First-principles data

Compound & Space group & Functional & Result & lab value \\
\hline
Cd7HgTe8 & P3m1 & DFT-r2SCAN & calculated density 5.901 g/cm3; average nearest-neighbor distance 2.840 Å; a 4.634 Å; unit cell dimension c 30.38 Å; average distance from the Te site to its 4 nearest neighbors 2.841 Å & - \\
monoclinic ZnC$_4$H$_4$Se$_4$ & C2, no. 5 & DFT-r2SCAN & calculated density 2.941 g/cm3; average nearest-neighbor distance 1.487 Å; a 9.478 Å; unit-cell parameter b 7.650 Å; unit cell dimension c 7.814 Å; lattice angle β of the conventional cell 120.3 ° & - \\
rhombohedral SnHg$_2$Zn$_2$Te$_5$ & R3m, no. 160 & DFT-r2SCAN & calculated density 6.254 g/cm3; average nearest-neighbor distance 2.760 Å; a 4.480 Å; unit cell dimension c 59.06 Å; average distance from the Sn site to its 4 nearest neighbors 3.109 Å & - \\
tetragonal AuIn$_2$Sn & I-4m2, no. 119 & DFT-r2SCAN & calculated density 9.621 g/cm3; average nearest-neighbor distance 3.214 Å; a 4.554 Å; unit cell dimension c 9.075 Å; average distance from the In site to its 12 nearest neighbors 3.216 Å & - \\
rhombohedral ordered Ga$_{0.625}$Al$_{0.375}$As & R3m, no. 160 & DFT-r2SCAN & calculated density 4.684 g/cm3; average nearest-neighbor distance 2.454 Å; a 4.011 Å; unit cell dimension c 78.56 Å; average distance from the As site to its 4 nearest neighbors 2.456 Å & - \\
Zn3AsBrCl2 & Pm & DFT-r2SCAN & calculated density 3.916 g/cm3; average nearest-neighbor distance 2.387 Å; a 6.588 Å; unit-cell parameter b 4.046 Å; unit cell dimension c 6.731 Å; lattice angle β of the conventional cell 94.47 ° & - \\
cubic LaSn$_3$P$_4$ & Pm-3m, no. 221 & DFT-r2SCAN & calculated density 5.451 g/cm3; average nearest-neighbor distance 2.867 Å; a 5.734 Å; average distance d$_{avg}$ from Sn to the 6 nearest atoms 2.867 Å; average distance d$_{avg}$ from La to the 6 nearest atoms 2.867 Å & - \\
tetragonal Sc$_2$SbTe & P4/mmm, no. 123 & DFT-r2SCAN & calculated density 5.543 g/cm3; average nearest-neighbor distance 2.938 Å; a 4.159 Å; unit cell dimension c 5.875 Å; average distance from the Sc site to its 6 nearest neighbors 2.940 Å & - \\
orthorhombic HfTaGe & Ima2, no. 46 & DFT-r2SCAN & calculated density 13.41 g/cm3; average nearest-neighbor distance 2.698 Å; a 5.254 Å; unit-cell parameter b 6.390 Å; unit cell dimension c 6.372 Å; average distance from the Ge site to its 10 nearest neighbors 2.718 Å & - \\
Na2PbSb2 & Ibam & DFT-r2SCAN & calculated density 4.737 g/cm3; average nearest-neighbor distance 3.001 Å; a 7.831 Å; unit-cell parameter b 11.97 Å; unit cell dimension c 7.430 Å; average distance from the Na site to its 8 nearest neighbors 3.547 Å & - \\
tetragonal Ti$_2$CuZn & I4/mmm, no. 139 & DFT-PBEsol & calculated density 6.549 g/cm3; average nearest-neighbor distance 2.719 Å; a 3.845 Å; unit cell dimension c 7.707 Å; average distance from the Cu site to its 12 nearest neighbors 2.721 Å & - \\
orthorhombic YZn$_3$Ru$_2$ & Cmmm, no. 65 & DFT-r2SCAN & calculated density 8.213 g/cm3; average nearest-neighbor distance 2.638 Å; a 5.193 Å; unit-cell parameter b 9.082 Å; unit cell dimension c 4.177 Å; average distance from the Ru site to its 8 nearest neighbors 2.583 Å & - \\
MoVSe4 & P-6m2 & r2SCAN+rVV10 & calculated density 6.217 g/cm3; average nearest-neighbor distance 2.509 Å; a 3.318 Å; unit cell dimension c 12.96 Å; average distance from the Se site to its 3 nearest neighbors 2.509 Å & - \\
tetragonal ZrNb$_2$Si$_2$ & P4/mbm, no. 127 & DFT-r2SCAN & calculated density 6.637 g/cm3; average nearest-neighbor distance 2.580 Å; a 6.904 Å; unit cell dimension c 3.498 Å; average distance from the Nb site to its 6 nearest neighbors 2.689 Å & - \\
tetragonal ordered In$_{0.2}$Ga$_{0.8}$Sb & I-4, no. 82 & DFT-r2SCAN & calculated density 5.548 g/cm3; average nearest-neighbor distance 2.674 Å; a 9.824 Å; unit cell dimension c 6.218 Å; average distance from the Sb site to its 4 nearest neighbors 2.693 Å & - \\
orthorhombic SO$_3$ & Pnma, no. 62 & DFT-PBEsol & calculated density 3.065 g/cm3; average nearest-neighbor distance 1.544 Å; unit-cell parameter b 6.508 Å & SO3 (phase not stated): density = 2.285 g/cm³ (195 K) \\
Ag2ZnO4 & I41/a & DFT-r2SCAN & calculated density 7.083 g/cm3; average nearest-neighbor distance 2.008 Å; a 5.583 Å; unit cell dimension c 10.38 Å; average distance from the Zn site to its 8 nearest neighbors 2.366 Å & - \\
Au4CuAl & Cmmm & DFT-r2SCAN & calculated density 15.22 g/cm3; average nearest-neighbor distance 2.682 Å; a 4.127 Å; unit-cell parameter b 11.26 Å; unit cell dimension c 4.123 Å; average distance from the Al site to its 12 nearest neighbors 2.763 Å & - \\
SnWS4 & P-6m2 & r2SCAN+D3(BJ) & calculated density 5.904 g/cm3; average nearest-neighbor distance 2.495 Å; a 3.368 Å; unit cell dimension c 12.34 Å; average distance from the Sn site to its 6 nearest neighbors 2.535 Å & - \\
hexagonal AlCuZn$_2$ & P6$_3$/mmc, no. 194 & DFT-r2SCAN & calculated density 6.359 g/cm3; average nearest-neighbor distance 2.520 Å; a 4.152 Å; unit cell dimension c 7.740 Å; average distance from the Al site to its 8 nearest neighbors 2.684 Å & - \\
Mg2Zr2Li & I4/mmm & DFT-r2SCAN & calculated density 3.750 g/cm3; a 3.142 Å; average distance from the Li site to its 12 nearest neighbors 3.044 Å & - \\
Mg3Y3AgSi2 & P-62m & DFT-r2SCAN & calculated density 4.247 g/cm3; average nearest-neighbor distance 2.879 Å; a 7.247 Å; unit cell dimension c 4.329 Å; average distance from the Ag site to its 9 nearest neighbors 2.894 Å & - \\
cubic Co$_4$Mn$_3$Fe & Im-3m, no. 229 & DFT-r2SCAN & calculated density 8.265 g/cm3; average nearest-neighbor distance 2.460 Å; a 5.681 Å; average distance d$_{avg}$ from Fe to the 8 nearest atoms 2.460 Å; average distance d$_{avg}$ from Mn to the 8 nearest atoms 2.460 Å & - \\
rhombohedral PbB$_2$SiO$_6$ & R-3, no. 148 & DFT-r2SCAN & calculated density 5.636 g/cm3; average nearest-neighbor distance 1.536 Å; a 4.704 Å; unit cell dimension c 16.28 Å; average distance from the Si site to its 6 nearest neighbors 1.785 Å & - \\
tetragonal Nb$_5$W$_3$ & P4/mmm, no. 123 & DFT-r2SCAN & calculated density 12.34 g/cm3; average nearest-neighbor distance 2.786 Å; a 3.238 Å; unit cell dimension c 13.04 Å; mean first-shell distance at the Nb site 2.980 Å & - \\
rhombohedral NaBaCaAgBr$_6$ & R3, no. 146 & DFT-r2SCAN & calculated density 3.982 g/cm3; average nearest-neighbor distance 2.898 Å; a 7.478 Å; unit cell dimension c 20.34 Å; average distance d$_{avg}$ from Ca to the 6 nearest atoms 2.920 Å; average distance d$_{avg}$ from Ba to the 6 nearest atoms 3.231 Å & - \\
cubic FrRbLuInI$_6$ & F-43m, no. 216 & DFT-r2SCAN & calculated density 4.573 g/cm3; average nearest-neighbor distance 3.295 Å; a 12.55 Å; average distance d$_{avg}$ from Fr to the 12 nearest atoms 4.439 Å; average distance d$_{avg}$ from Rb to the 12 nearest atoms 4.439 Å & - \\
trigonal ZrSn$_2$Se$_4$Te$_2$ & P3m1, no. 156 & r2SCAN+D3(BJ) & calculated density 5.944 g/cm3; average nearest-neighbor distance 2.760 Å; a 3.887 Å; unit cell dimension c 19.21 Å; average distance from the Sn site to its 6 nearest neighbors 2.773 Å & - \\
orthorhombic Al$_2$Ga$_2$N$_2$AsSb & Pmm2, no. 25 & DFT-r2SCAN & calculated density 4.832 g/cm3; average nearest-neighbor distance 2.126 Å; a 3.190 Å; unit-cell parameter b 8.258 Å; unit cell dimension c 5.455 Å; average distance d$_{avg}$ from Al to the 2 nearest atoms 1.846 Å & - \\
CoAuBi3 & P21/m & DFT-r2SCAN & calculated density 11.83 g/cm3; average nearest-neighbor distance 2.729 Å; a 7.768 Å; unit-cell parameter b 4.046 Å; unit cell dimension c 7.981 Å; lattice angle β of the conventional cell 98.72 ° & - \\
RhPt2Ge2 & P-3m1 & DFT-r2SCAN & calculated density 12.81 g/cm3; average nearest-neighbor distance 2.520 Å; a 4.246 Å; unit cell dimension c 5.299 Å; average distance from the Ge site to its 8 nearest neighbors 2.630 Å & - \\
tetragonal ordered CuSn$_{0.5}$Ge$_{0.5}$As$_2$ & I-4, no. 82 & DFT-r2SCAN & calculated density 5.704 g/cm3; average nearest-neighbor distance 2.400 Å; a 5.660 Å; unit cell dimension c 11.24 Å; average distance d$_{avg}$ from Ge to the 4 nearest atoms 2.456 Å; average distance d$_{avg}$ from Sn to the 4 nearest atoms 2.634 Å & - \\